Calculated properties

With r2SCAN-D4/SMD//B3LYP-D4, we obtain for the aqueous cleavage of the B-O bond of [B(OH)F2-OSiH3]⁻ (a cluster model of borosilicate glass) by acid hydrolysis with H3O⁺ (3 further explicit waters, etchant at 1 mol/L, dissociative path) (remark: this method missed its lab check) a free energy of the pre-reaction complex with respect to the isolated reactants at 25 °C of -1.9 kJ mol⁻¹, a Gibbs energy of the first transition state relative to the separated reactants (B-O breaks, 25 °C) of 48.4 kJ/mol, a ΔG of INT relative to isolated reactants at 25 °C (bond broken, vacated site empty) of 42.5 kJ mol⁻¹ and a ΔG(separated reactants → product complex) at 25 °C of 7.4 kJ mol⁻¹. Calculations on the aqueous oxidation of the Si-Si bond of Si(OH)3-SiH3 (a cluster model of silicon) by H2O2 with F⁻ (3 further explicit waters, etchant at 1 mol/L, its parts already together, multistep oxidation) with PBE0-D3(BJ)/SMD//B3LYP-D4 (remark: this method missed its lab check) yield a free energy of the pre-reaction complex with respect to the isolated reactants at 25 °C of -1.8 kJ mol⁻¹, a free energy of TS1 with respect to the isolated reactants at 25 °C (Si–O formation with 2 H transfers) of 57.1 kJ mol⁻¹, a free energy of the adduct intermediate relative to the isolated reactants at 25 °C of 49.7 kJ mol⁻¹, a ΔG(TS2) vs. separated reactants (Si–O formation, Si–Si and O–O scission, H transfer, 25 °C) of 68.2 kJ mol⁻¹ and a ΔG(separated reactants → product complex) at 25 °C of -523.9 kJ mol⁻¹. With r2SCAN-D4/SMD//B3LYP-D4, we obtain for the aqueous cleavage of the Si-O bond of C6H18O3Si3 (SMILES C[Si]1(C)O[Si](C)(C)[O:2][Si:1](C)(C)O1, between its mapped atoms) by OH⁻ (3 further explicit waters, etchant at 1 mol/L, associative path) (remark: this method missed its lab check) a free energy of the pre-reaction complex with respect to the isolated reactants at 25 °C of 39.2 kJ mol⁻¹, an activation free energy from the separated reactants to the first transition state (Si–O bond formation) at 25 °C of 64.0 kJ mol⁻¹, a free energy of the adduct intermediate relative to the isolated reactants at 25 °C of 58.1 kJ mol⁻¹, a Gibbs energy at 25 °C of the second transition state, where the silicon–oxygen bond breaks, referenced to infinitely separated reactants of 67.7 kJ mol⁻¹ and a ΔG(separated reactants → product complex) at 25 °C of -4.4 kJ mol⁻¹. With PBE0-D3(BJ)/SMD//B3LYP-D4, we obtain for the aqueous cleavage of the In-O bond of In(OH)2(H2O)-OZn(OH)(H2O)2 (a cluster model of an oxide of In, Ga, Zn or Sn, such as IGZO or ITO) by HF2⁻ (3 further explicit waters, etchant at 1 mol/L, a path on which the metal first binds the new group) (remark: this method missed its lab check; includes the metal's uptake of water; the metal may hold too few waters; forms with a further bridge, which can be much lower, were left out) a free energy of the pre-reaction complex with respect to the isolated reactants at 25 °C of -16.1 kJ mol⁻¹, an activation free energy from the separated reactants to the first transition state (In–F bond formation) at 25 °C of 6.9 kJ mol⁻¹, a Gibbs free energy of the first intermediate (bond intact, new non-water ligand on the metal) relative to the separated reactants at 25 °C of -33.3 kJ mol⁻¹, a Gibbs free energy of TS2 (In–F bond formation) relative to the separated reactants at 25 °C of -8.7 kJ mol⁻¹, a relative Gibbs energy ΔG of INT2 (bond uncleaved, incoming non-water group bound to the metal, 25 °C, separated reactants as zero) of -38.1 kJ mol⁻¹ and a G(TS3, 2 H transfers) − ΣG(isolated reactants) at 25 °C of -12.0 kJ mol⁻¹. Calculations on Sc–O bond cleavage in ScF2(H2O)-OSc(OH)2(H2O) (a cluster model of Sc2O3) by HF in aqueous solution (3 further explicit waters, etchant at 1 mol/L, a path on which the metal first binds the new group) with ωB97M-V/C-PCM//B3LYP-D4 (remark: this method missed its lab check; includes the metal's uptake of water; the metal may hold too few waters; forms with a further bridge, which can be much lower, were left out) yield a free energy of the pre-reaction complex with respect to the isolated reactants at 25 °C of -84.6 kJ mol⁻¹, an activation free energy from the separated reactants to the first transition state (Sc–F bond formation) at 25 °C of -74.0 kJ mol⁻¹, a Gibbs energy with respect to the infinitely separated reactants of the intermediate with the bond intact and a new group other than water coordinated to the metal at 25 °C of -149.6 kJ mol⁻¹ and a ΔG(separated reactants → product complex) at 25 °C of -85.6 kJ mol⁻¹. Calculations on the aqueous etching reaction in which HF acts with HCl to split the Si–N bond of Si(NH2)3-NH2 (a model cluster for Si3N4) (3 further explicit waters, etchant at 1 mol/L, its parts already together, associative path) with ωB97M-V/C-PCM//B3LYP-D4 (remark: this method missed its lab check) yield a free energy of the pre-reaction complex with respect to the isolated reactants at 25 °C of -45.9 kJ mol⁻¹, an activation free energy from the separated reactants to the first transition state (Si–F bond formation) at 25 °C of -27.5 kJ mol⁻¹, a Gibbs energy change from the separated reactants to the first intermediate (adduct) at 25 °C of -129.7 kJ mol⁻¹, a Gibbs energy ΔG of the 2nd intermediate (addition complex) relative to the infinitely separated reactants at 25 °C of -126.3 kJ mol⁻¹, a Gibbs energy at 25 °C of the second transition state, where the silicon–nitrogen bond breaks, referenced to infinitely separated reactants of -89.9 kJ mol⁻¹ and a ΔG(separated reactants → product complex) at 25 °C of -170.5 kJ mol⁻¹. Calculations on the Si(NH2)2F-NHSiH3 + H2SO4 reaction in water (Si–N bond breaking, silicon nitride cluster model) (3 further explicit waters, etchant at 1 mol/L, its parts already together, associative path) with ωB97M-V/SMD//B3LYP-D4 (remark: this method missed its lab check) yield a free energy of the pre-reaction complex with respect to the isolated reactants at 25 °C of -15.2 kJ mol⁻¹, an activation free energy from the separated reactants to the first transition state (Si–O bond formation) at 25 °C of -3.3 kJ mol⁻¹, a Gibbs energy change from the separated reactants to the first intermediate (adduct) at 25 °C of -27.6 kJ mol⁻¹, a Gibbs energy ΔG of the 2nd intermediate (addition complex) relative to the infinitely separated reactants at 25 °C of -39.9 kJ mol⁻¹, a free energy of adduct intermediate IM3 with respect to the isolated reactants at 25 °C of -83.5 kJ mol⁻¹ and a ΔG(TS4) vs. separated reactants (Si-O formation, 25 °C) of -56.0 kJ mol⁻¹. Calculations on Sc–O bond cleavage in Sc(OH)F(H2O)-OSc(OH)2(H2O) (a cluster model of Sc2O3) by HF in aqueous solution (3 further explicit waters, etchant at 1 mol/L, a path on which the metal first binds the new group) with r2SCAN-D4/SMD//B3LYP-D4 (remark: this method missed its lab check; includes the metal's uptake of water; the metal may hold too few waters; forms with a further bridge, which can be much lower, were left out) yield a free energy of the pre-reaction complex with respect to the isolated reactants at 25 °C of -76.6 kJ mol⁻¹, an activation free energy from the separated reactants to the first transition state (Sc–F bond formation) at 25 °C of -40.0 kJ mol⁻¹, a Gibbs energy with respect to the infinitely separated reactants of the intermediate with the bond intact and a new group other than water coordinated to the metal at 25 °C of -102.0 kJ mol⁻¹, a Gibbs energy at 25 °C of the second transition state, where the scandium–oxygen bond breaks, referenced to infinitely separated reactants of -61.1 kJ mol⁻¹ and a ΔG(separated reactants → product complex) at 25 °C of -91.5 kJ mol⁻¹. With ωB97M-V/SMD//B3LYP-D4, we obtain for Ge–Ge bond cleavage in the SiGe cluster model GeH(SiH3)2-GeH3 by HF2⁻ in aqueous solution (3 further explicit waters, etchant at 1 mol/L, direct path with no adduct) (remark: this method missed its lab check) a free energy of the pre-reaction complex with respect to the isolated reactants at 25 °C of 28.3 kJ mol⁻¹, a G_rel of the first TS (Ge-F forming, Ge-Ge breaking) at 25 °C, referenced to the free reactants of 161.5 kJ mol⁻¹, a ΔG(INT) relative to isolated reactants (bond cleaved, new group on central atom, T = 25 °C) of 148.3 kJ mol⁻¹ and a ΔG(separated reactants → product complex) at 25 °C of 40.1 kJ mol⁻¹. With ωB97M-V/C-PCM//B3LYP-D4, we obtain for the aqueous cleavage of the Ga-O bond of Ga(OH)F(H2O)-OGa(OH)2(H2O) (a cluster model of Ga2O3) by HF with H3O⁺ (3 further explicit waters, etchant at 1 mol/L, its parts already together, a path on which the metal first binds the new group) (remark: this method missed its lab check; includes the metal's uptake of water; the metal may hold too few waters; forms with a further bridge, which can be much lower, were left out) a free energy of the pre-reaction complex with respect to the isolated reactants at 25 °C of -34.7 kJ mol⁻¹, an activation free energy from the separated reactants to the first transition state (Ga–F bond formation) at 25 °C of -24.5 kJ mol⁻¹, a Gibbs energy with respect to the infinitely separated reactants of the intermediate with the bond intact and a new group other than water coordinated to the metal at 25 °C of -90.2 kJ mol⁻¹, a Gibbs free energy of TS2 (Ga–O bond cleavage with H transfer) relative to the separated reactants at 25 °C of -18.1 kJ mol⁻¹ and a ΔG(separated reactants → product complex) at 25 °C of -41.2 kJ mol⁻¹. With DLPNO-CCSD(T)/CBS//B3LYP-D4 plus ωB97M-V/SMD solvation, we obtain for the oxidation of the Si–H bond in the silicon cluster model Si(SiH3)2F–H by aqueous H2O2 (3 further explicit waters, etchant at 1 mol/L, multistep oxidation) (remark: this method missed its lab check) a free energy of the pre-reaction complex with respect to the isolated reactants at 25 °C of 29.2 kJ mol⁻¹, a free energy of the adduct intermediate relative to the isolated reactants at 25 °C of 55.8 kJ mol⁻¹, a Gibbs free energy of TS2 (H–O bond formation, Si–H and O–O bond cleavage) relative to the separated reactants at 25 °C of 110.9 kJ mol⁻¹ and a ΔG(separated reactants → product complex) at 25 °C of -423.1 kJ mol⁻¹. Calculations on the aqueous cleavage of the Si-O bond of Si(OH)2-O in the ring Si(OH)2O(Si(OH)2O)3 (a cluster model of SiO2) by HF (3 further explicit waters, etchant at 1 mol/L, associative path) with r2SCAN-D4/SMD//B3LYP-D4 (remark: this method missed its lab check) yield a free energy of the pre-reaction complex with respect to the isolated reactants at 25 °C of -6.5 kJ mol⁻¹, a ΔG at 25 °C from the separated reactants to the first transition state (Si–F bond formation with hydrogen transfer) of 44.7 kJ mol⁻¹, a Gibbs energy change from the separated reactants to the first intermediate (adduct) at 25 °C of 9.8 kJ mol⁻¹, a Gibbs energy ΔG of the 2nd intermediate (addition complex) relative to the infinitely separated reactants at 25 °C of 26.0 kJ mol⁻¹, a free energy of adduct intermediate IM3 with respect to the isolated reactants at 25 °C of 22.4 kJ mol⁻¹ and a free energy of the Si–O bond-breaking transition state TS4 relative to the isolated reactants at 25 °C of 26.2 kJ mol⁻¹.